Simulation summary

NiMn4O5 (I4/m) (element: O) was studied in harmonic phonons (r²SCAN+U, with PBEsol+U's Born charges), where its single-axis r.m.s. atomic displacement √⟨u²⟩ of O at T = 0 K (r2SCAN with Hubbard U) equals 0.0569 angstrom and its single-axis r.m.s. atomic displacement √⟨u²⟩ of O at T = 298 K (r2SCAN with Hubbard U) equals 0.078 angstrom.